Computed values

formula & case & method & remark & result \\
\hline
vacant O site near the boundary between non-crystalline HfO$_{2}$ and non-crystalline In$_{3}$GaZn$_{2}$O$_{8}$ & 3.9 Å into the amorphous In3GaZn2O8 from interface 2, at a site bonded to 4 In & HISS & one site in one model; one charge is only metastable; the defect moves or rebonds away from this site; not converged with the cell's size; a lower structure may be missing; the same calculation in HSE06 missed its lab check & ε(+2/+1) − E$_{VBM}$, a-In$_{3}$GaZn$_{2}$O$_{8}$ 5.47 eV \\
O vacancy plus added NH near the interface between amorphous Al$_{2}$O$_{3}$ and the amorphous In$_{3}$GaZn$_{2}$O$_{8}$ beneath it & 0.4 Å into the amorphous In3GaZn2O8 from interface 1 & HISS & one site in one model; the glass itself may hold the carrier; includes a wider rearrangement of the stack; the same calculation in HSE06 missed its lab check & ε(+4/+3) − E$_{VBM}$, a-In$_{3}$GaZn$_{2}$O$_{8}$ 0.67 eV \\